DFT results

formula & system & functional & remark & result \\
\hline
a free-standing (001) film of 2 cation layers cut from polar orthorhombic (Pca21) ZrO2 & polar axis c, with 2 H2O taken up on each face per 27 Å² cell, faces named by its polarization as cut & r²SCAN+rVV10 & not checked against measurements; the film left that phase as it relaxed, and what it became depends on the search & average M–O_3c bond length on the negative polar face 2.10 angstrom; avg. O Bader charge (bound to 3 cations, negative polar face) -1.31 e; mean bond distance to the cations for 2-coordinate OH on the negatively polarised face 2.21 angstrom; Bader charge averaged over OH species bonded to 2 cations at the surface with negative bound charge -0.70 e \\
a free-standing (111) film of 5 cation layers cut from polar orthorhombic (Pca21) HfO2 & polar axis c, with 4 H2O taken up on each face per 45 Å² cell & r²SCAN+rVV10 & not checked against measurements & average metal–oxygen bond distance for O bonded to 3 cations at the positively poled surface 2.10 angstrom; mean net Bader charge of O coordinated to 3 metal atoms at the positive polar face -1.32 e; average metal–oxygen bond distance for O bonded to 4 cations at the positively poled surface 2.18 angstrom; mean net Bader charge of O coordinated to 4 metal atoms at the positive polar face -1.34 e; mean bond length ⟨d⟩ between OH and its 1 cation neighbour on the face with positive bound charge 2.13 angstrom; average net Bader charge of 1-fold cation-coordinated OH at the positive polar surface -0.71 e \\
free-standing (100) slab of tetragonal (P42/nmc) Hf$_{0.5}$Zr$_{0.5}$O$_{2}$ with 6 cation layers & indexed on a 3.6 × 3.6 × 5.2 Å cell, Hf and Zr in alternate planes, bare & r²SCAN+rVV10 & not checked against measurements; the film left that phase as it relaxed, and what it became depends on the search & average bond length of 3-fold coordinated surface O 2.14 angstrom; mean Bader charge of 3-coordinate oxygen at the surface -1.31 e \\